{"formula": "bare Ru(0001) surface", "case": "Se atom (bonded to 3 Ru of the surface) of reacted H2Se (split into Se (on Ru) and 2 × H (on Ru)), θ = 0.99 nm⁻²", "xc": "PBEsol ΔSCF on r2SCAN+rVV10 geometries", "remark": "not checked against measurements; other products may be lower", "E_B(Se 3d5/2) + Φ(adsorbate-free surface) − E_B(Se 3d5/2 of Se bonded to 2 H in gas-phase H₂Se) [eV]": -3.23}